Within r2SCAN, ScP3O9 (Cc) is found to have a bulk over shear modulus of 1.19, a longitudinal sound speed of 6.08 km/s, a transverse sound speed of 3.82 km/s, a mean sound speed of 4.21 km/s, a Debye temperature of 528 K and a minimum lattice thermal conductivity of 1.4 W/(m K). tetragonal Fe2MnGe (P4/mmm) was studied in r2SCAN (remark: metallic, and in good metals electrons carry most of the heat), where its bulk over shear modulus equals 2.11, its longitudinal sound speed equals 5.79 km/s, its transverse sound speed equals 3.12 km/s, its mean sound speed equals 3.48 km/s, its Debye temperature equals 450 K and its minimum lattice thermal conductivity equals 1.3 W/(m K). Within r2SCAN, orthorhombic Y4Zn5Ge6 (Cmc21) (remark: metallic, and in good metals electrons carry most of the heat) is found to have a bulk over shear modulus of 1.44, a longitudinal sound speed of 5.06 km/s, a transverse sound speed of 3.04 km/s, a mean sound speed of 3.36 km/s, a Debye temperature of 369 K and a minimum lattice thermal conductivity of 0.84 W/(m K). tetragonal LaRh3As (I4mm) was studied in r2SCAN (remark: metallic, and in good metals electrons carry most of the heat), where its bulk over shear modulus equals 3.27, its longitudinal sound speed equals 4.77 km/s, its transverse sound speed equals 2.22 km/s, its mean sound speed equals 2.51 km/s, its Debye temperature equals 283 K and its minimum lattice thermal conductivity equals 0.74 W/(m K).